Calculated properties

## a bilayer of MoSSe (Se-Mo-S from the bottom) on MoSe2 midway between AbA BcB and AbA CaC stacking, sites lettered from the bottom, anions in capitals, strained to a common lattice
RPA@PBEsol on r²SCAN+rVV10 geometries results
remark: not checked against measurements; sensitive to the layer spacing, which this method didn't relax
energy difference ΔE with respect to the AbA BcB stacking order: 15.33 meV per unit cell

## bilayer WS₂ (0° twist, halfway between AbA BcB and AbA CaC), under +1% biaxial strain, stacking listed bottom to top, anions in uppercase
HSE06-D3(BJ) on r²SCAN+rVV10 geometries results
remark: not checked against measurements; sensitive to the layer spacing, which this method didn't relax
energy difference ΔE with respect to the AbA BcB stacking order: 25.94 meV per unit cell

## Janus H-WSTe monolayer (Te-W-S, S facing up) on a single MoSe₂ layer in AbA CaC registry, site letters run upward, cations lowercase and anions uppercase, layers constrained to equal in-plane lattice constants
HSE06-D3(BJ) on r²SCAN+rVV10 geometries results
remark: not checked against measurements; sensitive to the layer spacing, which this method didn't relax
energy difference ΔE with respect to the AbA BcB stacking order: -17.20 meV per unit cell

## bilayer of WSSe (Se-W-S from the bottom) on WSe2 with its upper layer shifted 5/6 of the cell's long diagonal from AbA AbA stacking, sites lettered from the bottom, anions in capitals, strained to a common lattice, AbA BcB is at 1/3
r²SCAN+rVV10 results
remark: not checked against measurements
energy difference ΔE with respect to the AbA BcB stacking order: 40.67 meV per unit cell
interlayer gap Δz between the interfacial atomic planes: 3.636 Å
electrostatic potential step Δφ across the slab (vacuum above minus below): -692.3 mV

## AbA AbA-stacked MoSe₂ bilayer at 0° twist, under -1% biaxial strain, stacking listed bottom to top, anions in uppercase
optB86b-vdW results
remark: not checked against measurements; sensitive to the choice of valence shells
energy difference ΔE with respect to the AbA BcB stacking order: 71.23 meV per unit cell
interlayer gap Δz between the interfacial atomic planes: 3.794 Å

## bilayer WSe₂ (0° twist, halfway between AbA BcB and AbA CaC), under -4% biaxial strain, stacking listed bottom to top, anions in uppercase
rev-vdW-DF2 results
remark: not checked against measurements; sensitive to the choice of valence shells
energy difference ΔE with respect to the AbA BcB stacking order: 13.59 meV per unit cell
interlayer gap Δz between the interfacial atomic planes: 3.354 Å

## a parallel bilayer of H-MoTe2 in AbA AbA stacking, sites lettered from the bottom, anions in capitals
LDA results
remark: not checked against measurements
energy difference ΔE with respect to the AbA BcB stacking order: 89.52 meV per unit cell
interlayer gap Δz between the interfacial atomic planes: 4.206 Å